DFT results

At the DFT-PBEsol level, a (1 1 0)-oriented D03 Ta3W surface (9.2 Å film) shows an E_surf of 2.78 J/m2.
At the r²SCAN+D3(BJ) level, a (11-20)-oriented MgSc4PdCu2 surface [R-3m, no. 166] (4.7 Å film) (remark: doubtful: it includes the strain energy of another functional's geometry) shows an E_surf of 1.46 J/m2.
At the N12 level, a (0001)-oriented Ca3WN3 surface [P63/m, no. 176] (5.0 Å film) (remark: doubtful: it includes the strain energy of another functional's geometry) shows an E_surf of 0.62 J/m2.
At the SevenNet-0 (machine-learned potential) level, a (1 1 0)-oriented Hf3Zr2C2N3 surface [I4mm, no. 107] (4.6 Å film) shows an E_surf of 1.33 J/m2.
According to BEEF-vdW, a (0 0 1)-oriented Pd5Al2 surface [C2/c, no. 15] (7.1 Å film) (remark: doubtful: it includes the strain energy of another functional's geometry) has an E_surf of 1.52 J/m2.
At the r²SCAN+rVV10 level, the (11-20) surface of CsInVCl6 [P312] (6.5 Å film) (remark: not the ground state) shows an E_surf of 0.30 J/m2.
According to BEEF-vdW, a (1 1 0)-oriented ZrIrNiAl surface [F-43m, no. 216] (6.6 Å film) (remark: doubtful: it includes the strain energy of another functional's geometry) has an E_surf of 1.68 J/m2.
According to MACE-MPA-0 (machine-learned potential), a (0 0 1)-oriented CoRuP2 surface [P21/m, no. 11] (11.5 Å film) has an E_surf of 1.29 J/m2.
According to DFT (r2SCAN), a (11-20)-oriented BaAgZn2 surface [R3m, no. 160] (6.7 Å film) has an E_surf of 0.63 J/m2.
According to SevenNet-l3i5 (machine-learned potential), the (11-20) surface of Zr2SbP [P63/mmc] (9.5 Å film) has an E_surf of 1.44 J/m2.
According to MACE-MPA-0 (machine-learned potential), a (10-10)-oriented Y3Ir2NiAl3 surface [P-62m, no. 189] (17.9 Å film) has an E_surf of 1.36 J/m2.
According to PBEsol+SOC, a (1 0 0)-oriented RbMoPO5Cl surface [P4/nmm, no. 129] (6.5 Å film) (remark: doubtful: it includes the strain energy of another functional's geometry) has an E_surf of 0.16 J/m2.